DFT results

[ωB97M-V//r2SCAN+rVV10] amorphous HfO2 with 6.7×10¹⁴ OH/cm², HfCl4 adsorbed on a full inhibitor layer of acetylacetone (enol) (bound by Hacac + OH* → C5H7O2* + H2O; 3.3 per nm²), surface cell area 1.19 nm² (remark: not checked against measurements; one patch of a glass that a learned potential made; the adsorbed precursor has a lower state, perhaps behind a barrier): molecular ΔE_ads (negative for binding) = -0.75 eV
[rev-vdW-DF2] reaction Ti(N(CH3)2)* + H* → Ti* + HN(CH3)2* on N/Ti-terminated TiN(100) (remark: this method missed its lab check; the saddle is only one stage's, and another may be higher; DFT didn't follow the whole path): energy barrier measured from the isolated adsorbed reactants = 1.28 eV